DFT results

When the gas-phase DI channel e⁻ + MnOBr → 2e⁻ + MnBr⁺ + O is calculated with r2SCAN-D4//ωB97X-D3(BJ) (remark: not checked against measurements), the thermodynamic threshold (T = 0 K) is 12.06 eV.